First-principles data

MoRh$_{5}$Ga$_{4}$ (P4/mmm, #123)
functional: HSE06
density of states within about 0.2 eV of the Fermi energy: 0.327 states/eV per atom

BaPdGe$_{2}$ (R$\bar{3}$m, #166), (11$\bar{2}$0) face, d$_{slab}$ = 4.3 Å
functional: r²SCAN+SOC
remark: doubtful
density of states within about 0.2 eV of the Fermi energy: 0.498 states/eV per atom

Ti$_{2}$Cr$_{2}$CN$_{3}$ (R$\bar{3}$m, #166)
functional: PBEsol
density of states within about 0.2 eV of the Fermi energy: 0.750 states/eV per atom
spin polarization around the Fermi energy: 41.59 %
isotropic shear modulus μ (Hill approximation): 164.3 GPa
Young's modulus E in the Hill approximation: 412.4 GPa
elastic stiffness coefficient c$_{11}$: 484.2 GPa
elastic stiffness coefficient c$_{12}$: 164.3 GPa

LaC8 (P6/mmm), (10-11) surface, 9.5 Å film
functional: r²SCAN
density of states within about 0.2 eV of the Fermi energy: 0.238 states/eV per atom

Y$_{3}$Si, slab cut parallel to the (010) plane, film thickness ~14 Å
functional: rev-vdW-DF2
density of states within about 0.2 eV of the Fermi energy: 1.198 states/eV per atom

TiCuGeSi (P4/nmm, #129), (101) face, d$_{slab}$ = 10.0 Å
functional: HSE06
density of states within about 0.2 eV of the Fermi energy: 0.423 states/eV per atom

La2Rh2Pd, (100) film, about 9 Å thick (on the ordered crystal's own axes), with Lu for the outermost La
functional: r²SCAN
density of states within about 0.2 eV of the Fermi energy: 0.711 states/eV per atom

Y$_{4}$Ag$_{2}$InGa (R$\bar{3}$m, #166), (11$\bar{2}$0) face, d$_{slab}$ = 7.7 Å
functional: r²SCAN
density of states within about 0.2 eV of the Fermi energy: 0.687 states/eV per atom